{"compound": "bare Ru(0001) versus amorphous Si3N4 with 4.3 NH2 and 4.3 NH per nm²", "system": "initial uptake of bis(ethylcyclopentadienyl)ruthenium after the inhibitor hexafluoroacetylacetone (enol) (100 Pa; a full layer wherever it stays), precursor at 10 Pa", "method": "transition-state theory on rev-vdW-DF2//r²SCAN+rVV10 (no better than guessing on published processes)", "remark": "this method missed its lab check on sticking probabilities; first steps on ideal surfaces, not a film's selectivity; one patch of a glass that a learned potential made; the slab has a lower form; this approach missed its lab check on selectivity; uptake on Ru(0001) is rough", "log10 uptake rate on Ru(0001) minus log10 uptake rate on Si3N4 at 150 °C": 32.1, "log10 uptake rate on Ru(0001) minus log10 uptake rate on Si3N4 at 250 °C": 24.9, "log10 uptake rate on Ru(0001) minus log10 uptake rate on Si3N4 at 350 °C": 20.2}